First-principles data

SrAl2O4 in P21/m | DFT-PBEsol | static dielectric constant: 10.3
rhombohedral Al4C3 in R-3m, +5.4% shear strain between [0001] and [11-20] | DFT-PBEsol | static dielectric constant: 17.7
ordered Cd0.25Zn0.75S in Amm2 | DFT-PBEsol | static dielectric constant: 9.4
Rb2GeF2Cl4 in C2/m | DFT-PBEsol | static dielectric constant: 6.5